{"compound": "CH3CH2CH2C(ads) → CH3CH2CHC(ads) + H(ads) on Si-terminated NbSi2(10-12)", "method": "rev-vdW-DF2", "remark": "not checked against measurements", "ΔrE for separately adsorbed species [eV]": -0.07}
{"compound": "C2H4(ads) → CH2CH(ads) + H(ads) on Rh(111) at a CH3C precoverage of 6.0 nm⁻²", "system": "supercell area of 1.01 nm²", "method": "r²SCAN+rVV10//rev-vdW-DF2", "remark": "not checked against measurements; the slab's lower magnetic state isn't used", "ΔrE for separately adsorbed species [eV]": -0.14}
{"compound": "reaction Ru(dmpd)2* → Ru(dmpd)* + dmpd* on Ru(10-11)", "system": "dmpd: 2,4-dimethylpentadienyl", "method": "optB88-vdW//rev-vdW-DF2", "remark": "this method puts whole depositions too far uphill", "ΔrE for separately adsorbed species [eV]": -4.20}
{"compound": "elementary step SiClF2* → SiClF* + F* on the Si-terminated (011) surface of MnP-type RhSi (axes b < a < c)", "method": "optB88-vdW//rev-vdW-DF2", "remark": "not checked against measurements", "ΔrE for separately adsorbed species [eV]": -0.36}
{"compound": "the reaction CH3C(O)NCH* → CH3C(O)NC* + H* on Ir(111)", "method": "r²SCAN+rVV10//rev-vdW-DF2", "remark": "not checked against measurements", "ΔrE for separately adsorbed species [eV]": -0.27}
{"compound": "loss of one O atom from adsorbed OSiO to the surface, forming SiO* and O*, on Al-terminated CuAl2(001) (θ phase)", "method": "rev-vdW-DF2", "remark": "not checked against measurements; the surface itself rearranges", "ΔrE for separately adsorbed species [eV]": -0.17}
{"compound": "reaction C2H2* → 2 CH* on Si-terminated tetragonal MoSi2(112) precovered with 7.3 Si per nm²", "system": "supercell area of 1.24 nm²", "method": "optB88-vdW//rev-vdW-DF2", "remark": "not checked against measurements; the surface itself rearranges; the layer rearranges into a lower form than its reference; the search may have missed a lower arrangement of the layer", "ΔrE for separately adsorbed species [eV]": 0.26}
{"compound": "H-terminated Si(001)-(2×1) with a nearby top-layer Sb atom (one atom, nearest equivalent site not bonded to the reaction site)", "system": "reaction H* + H* → H2(g) (recombinative desorption) at neighbouring atoms of two dimers in one row (Si-H and Si-H), bare Sb (no H), cell area 2.36 nm²", "method": "HSE06-D3(BJ)//r²SCAN+rVV10", "remark": "not checked against measurements", "energy of reaction to the separated products [eV]": 2.33, "reaction energy ΔE before by-product desorption, products adsorbed [eV]": 2.25, "product desorption energy [eV]": 0.08}
{"compound": "reaction AlCpCl* → Al(Cp)* + Cl* on Al/Sc-terminated Al3Sc(111)", "method": "rev-vdW-DF2", "remark": "this method puts whole depositions too far uphill", "ΔrE for separately adsorbed species [eV]": -0.07}
{"compound": "Co native oxide surface model: wurtzite CoO(0001), 5.7 OH/nm², all bridging", "system": "reaction Mo(NMe2)4 → Mo(NMe2)3* + NMe2* (with further changes of bonds; Mo(NMe2)4 = tetrakis(dimethylamido)molybdenum), surface cell area 1.40 nm²", "method": "r²SCAN+rVV10", "remark": "not checked against measurements; other bonds change too", "reaction energy with the products still adsorbed, referenced to the separated reactants [eV]": -2.25}
{"compound": "the reaction hfac* + CH3CH2OH* → Hhfac* + CH3CH2O* on Cu(111)", "system": "Hhfac: hexafluoroacetylacetone (enol), hfac: hexafluoroacetylacetonate", "method": "r²SCAN+rVV10//rev-vdW-DF2", "remark": "not checked against measurements", "ΔrE for separately adsorbed species [eV]": 0.19}
{"compound": "amorphous Al2O3 surface with an OH density of 7.2 nm⁻²", "system": "reaction [C4H9O3P]H* + Hf(NMe2)4 → [C4H9O3P]Hf(NMe2)3* + HNMe2 (Hf(NMe2)4 = tetrakis(dimethylamido)hafnium) at a full inhibitor layer of butylphosphonic acid (bound by BuPO3H2 + OH* → PC4H10O3* + H2O; 5.4 per nm²), less one molecule per cell,, surface cell area 1.11 nm²", "method": "r²SCAN+rVV10", "remark": "not checked against measurements; one patch of a glass that a learned potential made; the reference layer relaxed to a lower form; the slab has a lower form", "reaction energy with the products still adsorbed, referenced to the separated reactants [eV]": -2.22, "ΔE, separated reactants → separated products [eV]": -1.92}
{"compound": "amorphous HfO2 surface with an OH density of 6.7 nm⁻²", "system": "reaction O-H* + APTES → O-Si(OEt)2(C3H8N)* + EtOH (APTES = (3-aminopropyl)triethoxysilane), surface cell area 1.19 nm²", "method": "rev-vdW-DF2//r²SCAN+rVV10", "remark": "not checked against measurements; one patch of a glass that a learned potential made", "reaction energy with the products still adsorbed, referenced to the separated reactants [eV]": -1.92, "ΔE, separated reactants → separated products [eV]": -1.35, "by-product desorption energy [eV]": 0.57}
{"compound": "amorphous Si3N4 with 4.3 NH2 and 4.3 NH per nm²", "system": "etch step (*N)3Si(NH2) + HF(g) + H2O(g) → (*N)3SiF + H2O(g) + NH3(g) (HF replacing NH2, with H2O as the proton's relay), at the Si that starts bonded to N at 1.73, N at 1.73, N at 1.79 and N at 1.79 Å, whose 1.73 Å bond breaks, 1.16 nm² cell", "method": "RPBE//r²SCAN+rVV10", "remark": "not checked against measurements; its edge-sharing tetrahedra may be unusually reactive; one patch of a glass that a learned potential made; one site of one small amorphous model; the surface is metastable, as it has a lower form", "E(separated products) − E(separated reactants) [eV]": -1.16, "reaction energy from separated reactants to adsorbed products [eV]": -1.35, "product desorption energy (total for both gas molecules) [eV]": 0.19}
{"compound": "TiN(111) covered by a complete O layer continuing the N sublattice, with H on one third of the O atoms", "system": "reaction O-H* + Zr(NMe2)4 → O-Zr(NMe2)3* + HNMe2 (Zr(NMe2)4 = tetrakis(dimethylamido)zirconium), surface cell area 0.93 nm²", "method": "rev-vdW-DF2//r²SCAN+rVV10", "remark": "not checked against measurements", "ΔE, separated reactants → separated products [eV]": -1.72}
{"compound": "scission of surface-bound CCC into surface-bound C2 and a carbon adatom on the Si termination of Mo3Si(110)", "method": "r²SCAN+rVV10//rev-vdW-DF2", "remark": "not checked against measurements", "ΔrE for separately adsorbed species [eV]": 0.35}
{"compound": "*SiH3CH3 → *SiH2CH3 + *H on t-WSi2(112) (tetragonal phase, Si-terminated)", "method": "optB88-vdW//rev-vdW-DF2", "remark": "not checked against measurements", "ΔrE for separately adsorbed species [eV]": -1.15}
{"compound": "reaction Mo(N(CH3)2)4* + H* → Mo(N(CH3)2)3* + HN(CH3)2* on Mo(110)", "method": "RPBE//rev-vdW-DF2", "remark": "this method puts whole depositions too far uphill", "ΔrE for separately adsorbed species [eV]": -1.62}
{"compound": "reaction RuCl4* + Si* → RuCl3* + SiCl* on Ru/Si-terminated CsCl-type RuSi(110)", "method": "optB88-vdW//rev-vdW-DF2", "remark": "this method puts whole depositions too far uphill", "ΔrE for separately adsorbed species [eV]": -0.70}
{"compound": "the reaction Al(C2H5)Cl2* → AlCl2* + C2H5* on Al-terminated RuAl(100)", "method": "rev-vdW-DF2", "remark": "this method puts whole depositions too far uphill", "ΔrE for separately adsorbed species [eV]": 0.67}
{"compound": "decomposition CH2C* → CHC* + H* over Ni-terminated δ-Ni2Si(100), indexed with b < a < c", "method": "r²SCAN+rVV10//rev-vdW-DF2", "remark": "not checked against measurements", "ΔrE for separately adsorbed species [eV]": 0.65}
{"compound": "CH2(ads) → CH(ads) + H(ads) on Al-terminated Al3Ti(110)", "method": "optB88-vdW//rev-vdW-DF2", "remark": "not checked against measurements", "ΔrE for separately adsorbed species [eV]": 0.27}
{"compound": "CHNH2* → NH2* + CH* on Ni(111)", "method": "RPBE//rev-vdW-DF2", "remark": "not checked against measurements", "ΔrE for separately adsorbed species [eV]": -0.42}
{"compound": "hydrogen-passivated silicon (110) surface outside the reaction site", "system": "reaction CH3* + H* → CH4(g) (recombinative desorption) at two top atoms that surface each other across a trough (Ge-CH3 and Ge-H), 1.25 nm² supercell", "method": "r²SCAN+rVV10", "remark": "not checked against measurements; a state with two lone dangling bonds may have a lower, spin-polarized form", "energy of reaction to the separated products [eV]": 1.29, "reaction energy ΔE before by-product desorption, products adsorbed [eV]": 1.19, "product desorption energy [eV]": 0.10}